First-principles data

formula	symmetry	system	functional	remark	specific surface energy [J/m²]
(010) Mn2TiSe4 surface	Cm	8.7 Å thick	HSE06	doubtful: it includes the strain energy of another functional's geometry	0.3
(100) Hf2Si surface	I4/mcm	13.0 Å thick	PBEsol	-	2.8
(11-20) ordered In0.2Ga0.8As0.6Sb0.4 surface	R3m	4.2 Å thick	PBEsol	-	0.5
(110) ordered InGa0.5Al0.5Se3 surface	C2/c	8.7 Å thick	LDA	doubtful: it includes the strain energy of another functional's geometry	0.4
(001) Pb2RuBiO6 surface	P2_1/c	16.6 Å thick	vdW-DF2	not the ground state; doubtful: it includes the strain energy of another functional's geometry	0.7
(100) MnCo surface	Pmma	11.6 Å thick	MEAM (force field)	-	1.6
(010) CuHgSI surface	Pna2_1	8.3 Å thick	PBEsol	-	0.3
(11-20) YScPd4Sn2 surface	R-3m	11.6 Å thick	r²SCAN+SOC	doubtful: it includes the strain energy of another functional's geometry	1.2
(001) La2Sb surface	Pnma	21.0 Å thick	PBEsol	-	0.9
V2Mo3	R-3m	(10-11) surface, 3.6 Å film	PBEsol	-	3.3
(110) ordered Sr0.5Ca1.5Ge surface	Pmc2_1	4.3 Å thick	WC	doubtful: it includes the strain energy of another functional's geometry	0.9
(110) Co4PtNi4 surface	I4/mmm	10.6 Å thick	r²SCAN	doubtful: the run may have ended in a false, metastable or unconverged electronic or spin state	2.7
(111) MgGa3 surface	Pm-3m	11.9 Å thick	PET-OMAD-S (machine-learned potential)	-	0.5
(10-10) PtNi3 surface	R-3m	6.8 Å thick	LDA	doubtful: it includes the strain energy of another functional's geometry	2.7
(100) SrAgZn2In surface	Imm2	8.7 Å thick	r²SCAN	-	0.8
(001) SrCa2Te3 surface	Immm	13.6 Å thick	PBEsol	-	0.7